First-principles data

crystal & space group & case & method & remark & formation energy [eV/atom] \\
\hline
ScZr2C3 & I4/mmm & - & rev-vdW-DF2 & doubtful: it includes the strain energy of another functional's geometry & -0.76 \\
Rb2PdC2 & P-3m1, trigonal & - & LDA & doubtful: it includes the strain energy of another functional's geometry & 0.10 \\
ordered Cd0.5Zn0.5O & P3m1, trigonal & - & PBEsol+D3(BJ) & doubtful: it includes the strain energy of another functional's geometry & -1.18 \\
WSeTe & R3m, rhombohedral & freestanding sheet, 1 layer & LDA & - & -0.27 \\
Ta2NbW5C2N6 & I4mm, tetragonal & - & PET-OMAD-S (machine-learned potential) & doubtful: it relaxed to a cell whose proportions differ from the given one's by over 8% & -0.48 \\
Sc2Bi2As3I3 & C2/m, monoclinic & freestanding sheet, 1 layer & PET-OMAD-S (machine-learned potential) & doubtful: it includes the strain energy of another functional's geometry & -0.71 \\
Ge8SSe5Te2 & Pm, monoclinic & - & rev-vdW-DF2 & - & -0.21 \\
Pb4S2TeSe & Fmm2, orthorhombic & - & r2SCAN & - & -0.58 \\
Nb2WMoS8 & P3m1, trigonal & - & PBE+D3(BJ) & - & -1.07 \\
TaNb3N4 & Imm2 & - & PBEsol & - & -1.31 \\
LiCaHSiO4 & P21 & - & MACE-MPA-0+D3(BJ) (machine-learned potential) & - & -2.70 \\
CoRuAl2 & P4/mmm, tetragonal & - & SevenNet-0 (machine-learned potential) & - & -0.68 \\
Hf3ZrSe8 & - & sheet & PBE & - & -1.35 \\
IrPt & Pmmn, orthorhombic & - & MACE-MPA-0 (machine-learned potential) & - & 0.05 \\
MgSn3O4 & I4mm, tetragonal & - & r2SCAN & doubtful: it includes the strain energy of another functional's geometry & -1.66 \\
YbMg2Sb2 & P-3m1, trigonal & - & MACE-MPA-0+D3(BJ) (machine-learned potential) & - & -0.71 \\